| Crystal | Case | Functional | Remark | Result |
|---|---|---|---|---|
| cyclo[C(CH3)CH2CH2CH2CH2] adsorbed on Rh(100) | - | rev-vdW-DF2 | this method missed its lab check | formation energy (against CH4(g) and H2(g)) 3.71 eV |
| chlorine interstitial (Cl_i) in amorphous Ga-Zn oxide with Ga:Zn = 1:1 | at a site where it relaxes in charge state -1 to a chloride ion with Cl–Zn bond lengths of 2.27, 2.59 and 2.73 Å, Fermi level at the CBM, relative to ½Cl2 | HSE06 (relaxed in HSE06) | a learned potential made the glass; not checked against measurements; one site in one model; includes a lasting rearrangement of the glass | formation energy (charge -1) -2.14 eV |
| cyclo[C(CH2CH2)CHCHCHCH] adsorbed on Ir(100) | - | optB88-vdW//rev-vdW-DF2 | the same calculation in rev-vdW-DF2 missed its lab check | formation energy (against CH4(g) and H2(g)) 4.19 eV |
| Ga_Al near the a-Al2O3/a-InGaZn4O7 interface | 5.1 Å into the amorphous Al2O3 from interface 2, at a site bonded to 5 O, Fermi level at the VBM of amorphous InGaZn4O7, against α-Ga and fcc Al | HSE06 | one site in one model; a hybrid's energy for a metal is a doubtful reference; not checked against measurements | formation energy (charge 0) 2.91 eV |
| Al(C2H5)3Cl adsorbed on Al/Ru-terminated RuAl(110) | - | rev-vdW-DF2 | this method missed its lab check; a bond is so stretched that an adsorbate may be little more than its pieces; some starts fell apart, so it may be short-lived | formation energy (against Al(s), CH4(g), HCl(g) and H2(g)) 1.48 eV |
| interstitial F in amorphous In-Ga-Zn oxide (In:Ga:Zn = 2:3:1) | at a site where it rests at charge -1 as a fluoride ion, with F bonded to Ga at 1.99 Å, Ga at 1.99 Å, Fermi level at the conduction band minimum, against ½F2 | HSE06 (relaxed in HSE06) | a learned potential made the glass; not checked against measurements; one site in one model; may include the glass's own relaxation | formation energy (charge -1) -3.16 eV |
| adsorbed Rh(C2H4) on RhAl(110) (mixed Al/Rh termination, Al(CH3) precoverage 4.0 nm⁻²) | cell cross-section 1.01 nm^2 | optB88-vdW//rev-vdW-DF2 | the same calculation in rev-vdW-DF2 missed its lab check on clean surfaces | formation energy (against Rh(s), CH4(g) and H2(g)) 0.64 eV; change in adsorption energy from the clean surface (positive if weaker) -1.25 eV |
| Pt(CO)2/Pt(111) adsorption system | - | RPBE//rev-vdW-DF2 | the same calculation in rev-vdW-DF2 missed its lab check | formation energy (against Pt(s), CH4(g), H2O(g) and H2(g)) 3.22 eV |